DFT results

crystal & symmetry & case & functional & result \\
\hline
S3SnSr2(001) surface & #15 & 4.0 Å film & HSEsol & calculated electronic band gap 1.5 eV \\
BaBiCu(11-20) surface & #187 & 4.6 Å film & HISS & calculated electronic band gap 1.0 eV \\
CsCl-type RuSi & - & Ag replacing Ru, 1 in 16 & PET-OMat-S (machine-learned potential) & substitution energy E_sub 3.7 eV \\
CaGeO3 wollastonite & #2 & Pb replacing Ge (site 3 of 3), 1 in 6 & DFT-HSE06 & a-axis length 7.391 angstrom; b-axis lattice constant 7.605 angstrom; length of lattice vector c 8.212 angstrom; avg. dopant–NN distance (4 neighbors) 2.040 angstrom; lattice volume change on a per-atom basis 2.438 % \\
Zr2TaGe2 & P4/mbm & - & r²SCAN+D3(BJ) & electronic density of states near the Fermi level (within about 0.4 eV) 0.437 states/eV per atom \\
Al3CuTi4 & #156 & Ga replacing Al (next to 9 Al and 3 Cu), 1 in 12 & DFT-r2SCAN & a-axis length 2.877 angstrom; length of lattice vector c 17.94 angstrom; avg. dopant–NN distance (12 neighbors) 2.787 angstrom; lattice volume change on a per-atom basis 0.071 % \\
O4RhTa(001) surface & #13 & 5.1 Å film & PBEsol+DMFT & calculated electronic band gap 0.9 eV \\
NPTi3(110) surface & #63 & 6.0 Å film & DFT-PBEsol & workfunction 3.5 eV \\